hybrid DFT (HSE06) predicts that a neutral nitrogen self-interstitial in InGa6N7 (space group #146) (relative to the pure elements, supercell of 28 atoms) (remark: doubtful: it includes the strain energy of another functional's geometry) has a formation energy of 4.40 eV.
DFT (LDA) gives Hf3Ti2W (space group #65) a N(E) within ~0.4 eV of E_F of 1.529 states/eV per atom.